Calculated properties

| compound | space group | functional | result |
|---|---|---|---|
| tetragonal TiTaRuCu | P4mm, No. 99 | GGA-PBEsol | wavenumber of the lowest-lying optical phonon at the Brillouin zone centre (negative if imaginary) 112.5 cm⁻¹ |
| trigonal Ge<sub>3</sub>Sn | P3m1, No. 156 | PET-OMAD-S (machine-learned potential) | wavenumber of the lowest-lying optical phonon at the Brillouin zone centre (negative if imaginary) 31.03 cm⁻¹ |
| MgCd5Se3Te3 | P3m1 | PET-OMat-S (machine-learned potential) | wavenumber of the lowest-lying optical phonon at the Brillouin zone centre (negative if imaginary) 19.42 cm⁻¹ |
| fluorite-type cobalt disilicide | - | SCAN | wavenumber of the lowest-lying optical phonon at the Brillouin zone centre (negative if imaginary) 326.9 cm⁻¹ |
| SnAl2 | Pnnm | GGA-PBE | wavenumber of the lowest-lying optical phonon at the Brillouin zone centre (negative if imaginary) -52.14 cm⁻¹ |
| trigonal Na<sub>2</sub>PO<sub>8</sub>I | P3, No. 143 | SevenNet-0 (machine-learned potential) | wavenumber of the lowest-lying optical phonon at the Brillouin zone centre (negative if imaginary) -79.49 cm⁻¹ |
| trigonal ScYO<sub>3</sub> | P3m1, No. 156 | DFT-LDA | wavenumber of the lowest-lying optical phonon at the Brillouin zone centre (negative if imaginary) 165.5 cm⁻¹; ⟨ε<sub>∞</sub>⟩ 4.851; long-wavelength refractive index n<sub>∞</sub> averaged over polarisation directions 2.203; refractive index difference n<sub>e</sub> − n<sub>o</sub> -0.066 |
| hexagonal Ru<sub>6</sub>PbGe | P-6m2, No. 187 | SevenNet-l3i5 (machine-learned potential) | wavenumber of the lowest-lying optical phonon at the Brillouin zone centre (negative if imaginary) -71.15 cm⁻¹ |